First-principles data

| Formula | Method | Remark | Result |
|---|---|---|---|
| Ti(CH3)2Cp adsorbed on Al-terminated Al3Ti(110) | RPBE//rev-vdW-DF2 | the same calculation in rev-vdW-DF2 missed its lab check | formation energy w.r.t. Ti(s) + CH4(g) + H2(g) 7.18 eV |
| gas-phase reaction Bi(NMe2)3 + HF → BiF(NMe2)2 + HNMe2 | PBE0-D3(BJ) | - | imaginary frequency of the transition state (absolute value) 176 cm-1; r‡(F···H), breaking 1.125 Å; r‡(Bi···N), breaking 2.259 Å; N-H distance of the forming bond at the TS 1.282 Å; Bi-F distance of the forming bond at the TS 2.859 Å |